Computed values

- Mg3Zn5S8 (Pm), neutral S vacancy (site 6 of 8), 32-atom cell, from the pure elements: r²SCAN defect formation energy 4.30 eV
- orthorhombic ordered Ge$_{0.5}$Si$_{0.5}$O$_{2}$(100) (Pmn2$_{1}$, no. 31), slab thickness = 4.2 Å: PBEsol average nearest-neighbor distance 1.688 Å, film thickness t from the outermost nuclear positions 4.830 Å, shortest nearest-neighbor distance 1.527 Å
- TaMoCo6 (P4/mmm), Re substituting for Mo, 1 in 4: PBE average DOS within approximately ±0.4 eV of the Fermi level 0.890 states/eV per atom, spin polarization near the Fermi level -9.32 %, maximum site-projected spin moment 0.345 μ_B
- orthorhombic TiNbMn$_{2}$Fe$_{2}$ (Cmc2$_{1}$, no. 36): rSCAN (remark: doubtful: it includes the strain energy of another functional's geometry) energy of mixing ΔE$_{mix}$ (reference states: TiNbFe$_{4}$ and TiNbMn$_{4}$, both in space group P63mc) 71.33 meV atom⁻¹
- trigonal ordered NbS$_{1.5}$Se$_{0.5}$ (P3m1, no. 156), neutral Se-site vacancy, 24-atom supercell: GFN1-xTB (tight binding) average DOS within approximately ±0.4 eV of the Fermi level 0.972 states/eV per atom
- ordered W$_{0.5}$Mo$_{0.5}$Te$_{1.5}$S$_{0.5}$, atomically thin sheet: PBEsol average nearest-neighbor distance 2.578 Å, separation of the outermost nuclei along the surface normal 3.798 Å, unit cell dimension a 3.322 Å, b-axis lattice constant 6.235 Å, average bond length from Te to its 3 closest atoms 2.778 Å, average bond length from S to its 3 closest atoms 2.385 Å
- tetragonal SrSnN$_{2}$(100) (P4/nmm, no. 129), slab thickness = 4.0 Å: PBE average nearest-neighbor distance 2.152 Å, film thickness t from the outermost nuclear positions 2.158 Å, shortest nearest-neighbor distance 2.020 Å
- hexagonal Cu$_{3}$Sn (P6$_{3}$/mmc, no. 194), neutral Sn-site vacancy, 24-site supercell, μ_Cu at the Cu-rich limit: PBEsol defect formation energy 1.78 eV
- tetragonal Mg$_{2}$CdPbF$_{8}$ (I4/mmm, no. 139): PBEsol density 5.746 g/cm³, average nearest-neighbor distance 2.249 Å, unit cell dimension a 5.254 Å, cell length c 10.89 Å, average bond length from Cd to its 8 closest atoms 2.343 Å, average bond length from Pb to its 8 closest atoms 2.444 Å
- orthorhombic Al$_{2}$GaPAs$_{2}$(100) (Imm2, no. 44), slab thickness = 9.9 Å: PET-OMat-S (machine-learned potential) specific surface energy 0.71 J/m²
- Ta2W (P4/mmm), neutral W vacancy, 24-atom cell, W-rich: r²SCAN defect formation energy 3.20 eV
- monoclinic Pt$_{3}$NiSi$_{4}$(010) (P2$_{1}$/m, no. 11), slab thickness = 7.1 Å: r2SCAN+rVV10 workfunction 4.83 eV